PBE0-D3(BJ)/SMD//B3LYP-D4 with no outer waters run on aqueous conversion of [Ga(C6H5O7)(OH)(H2O)2]⁻ (octahedral, singlet, ligand bound by 1 alcohol O and 2 carboxyl O, protonated at carboxyl O) to [Ga(C6H5O7)(OH)(H2O)]⁻ (trigonal bipyramidal, singlet, ligand bound by 1 alcohol O and 2 carboxyl O, protonated at carboxyl O), balanced by liquid water; ligand, in any protonation state: citrate (remark: not checked against measurements) finished: standard Gibbs energy change at 25 °C = -4.8 kJ/mol
LC-ωPBE-D3(BJ)/SMD//B3LYP-D4 with no outer waters run on aqueous conversion of [Sn(NH3)3(H2O)2]²⁺ (roughly square pyramidal, singlet) to [Sn(NH3)3]²⁺ (trigonal pyramidal, singlet), balancing H2O in the liquid state (remark: not checked against measurements) finished: standard Gibbs energy change at 25 °C = -10.2 kJ/mol
ωB97M-V/SMD//B3LYP-D4 with no outer waters run on aqueous conversion of [Pb(C6H4N3)(H2O)5]⁺ (roughly pentagonal pyramidal, singlet, ligand bound by 1 ring N) to [Pb(C6H4N3)(H2O)4]⁺ (square pyramidal, singlet, ligand bound by 1 ring N), balanced by liquid water; ligand, in any protonation state: benzotriazole (remark: not checked against measurements) finished: standard Gibbs energy change at 25 °C = -9.6 kJ/mol
PBE0-D3(BJ)/SMD//B3LYP-D4 with no outer waters run on aqueous conversion of [Ta(NO2)(OH)4(H2O)] (distorted octahedral, singlet, ligand bound by 1 O) to [Ta(NO2)(OH)4(H2O)] (pentagonal bipyramidal, singlet, ligand bound by 2 O), ligand, in any protonation state: nitrite (remark: not checked against measurements) finished: standard Gibbs energy change at 25 °C = 9.3 kJ/mol
r2SCAN-D4/SMD//B3LYP-D4 with no outer waters run on the aqueous conversion of [TeCl(OH)3(H2O)2] (distorted octahedral, singlet) to [TeCl(OH)3(H2O)] (square pyramidal, singlet), balanced by liquid water (remark: not checked against measurements) finished: standard Gibbs energy change at 25 °C = -8.9 kJ/mol
LC-ωPBE-D3(BJ)/SMD//B3LYP-D4 with no outer waters run on aqueous conversion of [Cd(C5H7O2)(H2O)5]⁺ (pentagonal bipyramidal, singlet, ligand bound by 2 carbonyl O) to [Cd(C5H7O2)(H2O)4]⁺ (octahedral, singlet, ligand bound by 2 carbonyl O), balanced by liquid water; ligand, in any protonation state: acetylacetonate (remark: not checked against measurements) finished: standard Gibbs energy change at 25 °C = -26.8 kJ/mol
LC-ωPBE-D3(BJ)/SMD//B3LYP-D4 with no outer waters run on aqueous conversion of [Cu(C3H5O3)(H2O)4]⁺ (octahedral, doublet, ligand bound by 1 alcohol OH and 1 carboxyl O, protonated at coordinated alcohol O) to [Cu(C3H5O3)(H2O)2]⁺ (square planar, doublet, ligand bound by 1 alcohol OH and 1 carboxyl O, protonated at coordinated alcohol O), balanced by liquid water; ligand, in any protonation state: L-lactate (remark: not checked against measurements) finished: standard Gibbs energy change at 25 °C = -1.6 kJ/mol
r2SCAN-D4/SMD//B3LYP-D4 with no outer waters run on aqueous conversion of [Ga(NH3)3(OH)(H2O)2]²⁺ (octahedral, singlet) to [Ga(NH3)3(OH)(H2O)]²⁺ (trigonal bipyramidal, singlet), balancing H2O in the liquid state (remark: not checked against measurements) finished: standard Gibbs energy change at 25 °C = 1.9 kJ/mol